First-principles data

Calculations on tellurium disulfide in C2 (under biaxial strain of +3.6% in the (100) plane, other dimensions fixed) with r2SCAN+D3(BJ) yield an avg. NN distance r_NN of 2.207 Å, a shortest bond length from S to its first coordination sphere of 2.076 Å and a longest S bond length in the first coordination shell of 2.076 Å.

Calculations on Hg3 Se1 Te5 Zn3 in P3m1 with PET-MAD-S 1.6 (machine-learned potential) (remark: without LO-TO splitting) yield a maximum zone-center phonon frequency (no LO-TO splitting) of 193 cm-1.

Calculations on the cesium strontium cadmium chloride Cs2SrCdCl6 in Fm-3m (under biaxial strain of +1.6% in the (110) plane, other dimensions fixed) with DFT-PBEsol (remark: without LO-TO splitting) yield a maximum zone-center phonon frequency (no LO-TO splitting) of 268 cm-1.

Calculations on pyrite-type ruthenium(IV) sulfide in Pa-3 (at a pressure of 3 GPa) with PET-OMAD-S (machine-learned potential) yield a G_H of 123.5 GPa, a polycrystalline Young's modulus (Hill) of 304.9 GPa, a C11 of 425.0 GPa, a C12 of 74.37 GPa, a C44 of 97.38 GPa and a VRH Poisson's ratio of 0.234.